Formula & Space group & Functional & Result \\
\hline
orthorhombic Fe₄Ni₃Pd & Pmma & r2SCAN meta-GGA & worst-axis resistivity scaling figure of merit ρ0 × λ 12.4 ×10⁻¹⁶ Ω m²; spin polarization of the current 68 % \\
YCo12 & I4/mmm & r2SCAN meta-GGA & worst-axis resistivity scaling figure of merit ρ0 × λ 11.9 ×10⁻¹⁶ Ω m²; spin polarization of the current 64 % \\
tetragonal Zr₃Tc₂Au & P4/mmm & r2SCAN meta-GGA & worst-axis resistivity scaling figure of merit ρ0 × λ 12.7 ×10⁻¹⁶ Ω m² \\
hexagonal Ba₂RhCu & P6₃/mmc & r2SCAN+rVV10 & worst-axis resistivity scaling figure of merit ρ0 × λ 65.2 ×10⁻¹⁶ Ω m² \\
tetragonal Sr₂NiIr₃Sb₄ & P-4m2 & r2SCAN meta-GGA & worst-axis resistivity scaling figure of merit ρ0 × λ 50.4 ×10⁻¹⁶ Ω m² \\
tetragonal WSi₂ & I4/mmm & r2SCAN meta-GGA & worst-axis resistivity scaling figure of merit ρ0 × λ 55.3 ×10⁻¹⁶ Ω m² \\
orthorhombic V₁₂Ga₃P & Pmmm & r2SCAN meta-GGA & worst-axis resistivity scaling figure of merit ρ0 × λ 23.0 ×10⁻¹⁶ Ω m² \\
tetragonal MgPd₄In₃ & I4/mmm & r2SCAN meta-GGA & worst-axis resistivity scaling figure of merit ρ0 × λ 10.1 ×10⁻¹⁶ Ω m² \\